First-principles data

Formula  Symmetry  Case  Functional  Remark  Result
Sb adatom at a close-packed V(110) step  -  -  RPBE  not checked against measurements; the program warned about an electronic state  adsorption energy at the step's foot, from the free atom (negative if bound) -4.562 eV
aqueous species Ag(C2O4)2³⁻  -  roughly T-shaped, singlet, ligand bound by 3 carboxyl O; ligand, in any protonation state: oxalate  B3LYP-D4/C-PCM with no outer waters  -  shortest bond length from Ag to the ligand's carboxyl O 2.188 Å; longest bond length from Ag to the ligand's carboxyl O 2.414 Å
reaction CoCp(CO)2* → CoCp(CO)* + CO* on Si-terminated CoSi2(111) precovered with 2.7 N(CH3)2 per nm²  -  simulation cell of 1.49 nm² in the surface plane  rev-vdW-DF2  -  Co-C distance in the transition state (breaking bond) 2.91 Å; magnitude of the transition state's imaginary frequency (rigid slab) 61 cm-1; net Bader charge on the adsorbate in the transition state -0.61 e; zero-point correction to the forward barrier -0.03 eV
amorphous Si3N4 with NH2 and NH surface densities of 4.3 and 4.3 nm⁻²  -  etch step (*N)2SiF2 + HF(g) + NH3(g) → (*N)SiF3 + *NH + NH3(g) (HF breaking the Si-N back bond, with NH3 as the proton's relay; once the site has reacted with 1 HF), reacting Si: initial d(Si-F) = 1.59, 1.60 Å, d(Si-N) = 1.71, 1.73 Å, 1.71 Å bond broken, 1.16 nm² supercell  transition-state theory on rev-vdW-DF2//r2SCAN+rVV10  r2SCAN+rVV10 missed its lab check on barriers; a lower path may exist; its edge-sharing tetrahedra may be unusually reactive; one patch of a glass that a learned potential made; one site of one small amorphous model; the surface is metastable, as it has a lower form  log10 of the rate constant of crossing the barrier in s⁻¹ (from the adsorbed state, 25 °C) -4.0; log10 of the rate constant of crossing the barrier in s⁻¹ (from the adsorbed state, 250 °C) 3.1; log10 of the rate constant of crossing the barrier in s⁻¹ (from the adsorbed state, 600 °C) 6.9
baddeleyite-type HfO2  -  pair made of an interstitial H atom and W substituting for Hf, charge -1, spin 1, about C1 symmetry, nucleus: H with 1 W at 1.64 Å, part of the defect, 1.64 Å from the atom with the most spin  DD-PBE0 on HSE06 geometries  -  isotropic ¹H hyperfine coupling a -43.4 MHz; axial ¹H hyperfine coupling b (A∥ = a + 2b) 10.9 MHz; net spin on the atom (in its Voronoi cell) 0.074 electrons
alpha-GaN  -  pair made of Ge substituting for Ga and Fe substituting for Ga, charge 0, spin 2, about C1 symmetry, nucleus: Ga with 4 N at 1.92 to 1.96 Å, 3.15 Å from the atom with the most spin, the higher in isotropic coupling's size of 2 such  hybrid DFT (HSE06)  the isotropic part lacks core polarization  isotropic ⁶⁹Ga hyperfine coupling a 10.3 MHz; axial ⁶⁹Ga hyperfine coupling b (A∥ = a + 2b) 0.78 MHz
amorphous SiO2 between TiN(001) electrodes with 1.7 more O per nm²  -  added O atom (bonded to 5 Ti at 2.12 to 2.29 Å; in the electrode's outer plane) at O on N's site (in the electrode's outer plane) in a stack  PBEsol ΔSCF on r2SCAN geometries  atoms' shifts narrowly missed their lab check; one small model of the interface; the shift's zero is unsure by a few tenths of an eV  core-level O 1s binding-energy shift (relative to the mean line 3 to 5.5 Å from the metal in the amorphous SiO2 without the defect) -1.85 eV; initial-state part of the O 1s shift (relative to the mean line 3 to 5.5 Å from the metal in the amorphous SiO2 without the defect) 0.40 eV; final-state (screening) part of the O 1s shift (relative to the mean line 3 to 5.5 Å from the metal in the amorphous SiO2 without the defect) -2.25 eV
shorted capacitor of tetragonal (P42/nmc) ZrO2 (100) between RuAl(110) electrodes  -  8 cation planes thick, clamped to the polar phase's lattice, pseudocubic indices, fourfold axis in the plane along the polar phase's long axis, CsCl-type RuAl strained to fit the film, abrupt single-domain model  r2SCAN+rVV10  not checked against measurements  out-of-plane zero-field polarization of the structure in the film's middle (counted from cubic fluorite) 0.7 μC/cm²; electric displacement field in the film's middle 0.7 μC/cm²; out-of-plane strain in the film's middle (relative to the bulk at the same in-plane lattice) 0.1 %
the reaction Al(CH3)2Cl* → Al(CH3)2* + Cl* on Al/Rh-terminated RhAl(110) precovered with 11.9 F per nm²  -  1.01 nm² cell  RPBE//rev-vdW-DF2  the layer has a lower arrangement that the search missed; the surface itself rearranges; may include a further rebuilding of the surface; any barrier to entering the layer is left out; the top lies below the separated reactants or products  energy of the transition state relative to the gas-phase reactant -0.28 eV
indium gallium oxide (amorphous, 3 In per 1 Ga)  -  O atom (bonded to 3 In and 1 Ga at 2.10 to 2.21 Å) (the lower in coupling of 2 such), pristine, quenched model 8  HSE06 on r2SCAN geometries  such values missed their lab check; a learned potential made the glass  quadrupole coupling C_Q of ¹⁷O -1.77 MHz
amorphous InGaZnO_x (In/Ga/Zn molar ratio 3/2/1)  -  O atom (bonded to 3 In and 1 Zn at 2.09 to 2.32 Å), pristine, quenched model 4  DFT (r2SCAN)  such values missed their lab check; a learned potential made the glass; the sign means little, as η is near 1  quadrupole coupling C_Q of ¹⁷O 3.09 MHz; field-gradient asymmetry η 0.96
wurtzite AlN  P6_3mc, no. 186  Os substituting for Al, charge +3, spin 1, about C3v symmetry, nucleus: Al with 4 N at 1.84 to 2.03 Å, 3.1 Å from the atom with the most spin, mean of 3 alike  r2SCAN on HSE06 geometries  -  quadrupole coupling eQVzz/h of ²⁷Al 14.6 MHz; net spin on the atom (in its Voronoi cell) 0.013 electrons
zinc-blende SiGe  F-43m  Hg on Si's site, an ordered alloy, charge -1, spin 1/2, about Cs symmetry, nucleus: Ge with 3 Si at 2.37 to 2.38 Å and 1 Hg at 2.63 Å, with the most spin  hybrid DFT (HSE06)  sensitive to the k-mesh; the isotropic part lacks core polarization  isotropic ⁷³Ge hyperfine coupling a -45.3 MHz; axial ⁷³Ge hyperfine coupling b (A∥ = a + 2b) -16.6 MHz
added Pt atom in a-W2C  -  starting positions at the largest voids, after relaxation, mean over sites  DFT (r2SCAN)  a learned potential made the glass  Bader charge of Pt (at rest) -0.98 e; Bader volume of Pt (at rest) 17.5 Å³; magnetic moment of Pt (at rest) 0 μB; distance from Pt to its nearest atom (at rest) 2.27 Å
amorphous InGaZnO_x (In/Ga/Zn molar ratio 5/1/3)  -  random atom, defectless  HSE06 ΔSCF on r2SCAN geometries  not checked against measurements; a learned potential made the glass  core-level Zn 2p binding-energy shift (relative to its element's mean in the defect-free film, highest of 12 sites) 0.58 eV; scatter (1σ) of the core-level Zn 2p binding-energy shift (over 12 sites) 0.26 eV; core-level Zn 2p binding-energy shift (relative to its element's mean in the defect-free film, mean over the 9 sites where it's bonded to 4 O) -0.05 eV; core-level Zn 2p binding-energy shift (relative to its element's mean in the defect-free film, mean over the 3 sites where it's bonded to 5 O) -0.12 eV
reaction MoO2(acac)2* → MoO2(acac)* + acac* on Mo(110) precovered with 4.6 H per nm²  -  1.75 nm² cell, acac: acetylacetonate  optB88-vdW//rev-vdW-DF2  the same calculation in rev-vdW-DF2 missed its lab check on clean surfaces' barriers; the barrier may be too high, as the path starts above the reactants' lowest state; only an estimate, as no saddle converged; further bonds break past the saddle  energy of the transition state relative to the gas-phase reactant -4.86 eV; energy of the transition state less that on the clean surface, both relative to the gas 1.06 eV